compound, space group, functional, compression modulus [GPa]
intermetallic Nb2RuAl3, P63/mmc, PET-OMat-S (machine-learned potential), 155
Pd6CuAu, P2/m, EAM (force field), 182